Formula  Symmetry  System  Functional  Remark  Result
InGa3P2As2  P-4m2  neutral Ga-on-In antisite, 32-atom cell  RS-DDH  -  calculated widest gap near the Fermi level 1.272 eV; calculated gap between filled and empty levels 1.272 eV
monoclinic CsRbAgSb  P2_1/m, no. 11  potassium replacing rubidium, 1 in every 8 substituted  DFT-HSE06  -  calculated widest gap near the Fermi level 1.735 eV; calculated gap between filled and empty levels 1.735 eV
ilmenite-type zinc metasilicate  -  Ge_Si, x_Ge = 25%  DSH  -  calculated widest gap near the Fermi level 7.107 eV; calculated gap between filled and empty levels 7.107 eV
YSeF (yttrium fluoroselenide)  P63/mmc  P_Se, substitution level 1/8  DFT-HSE06  doubtful: a missing or small moment may come from starting with too little spin, or none  calculated widest gap near the Fermi level 2.074 eV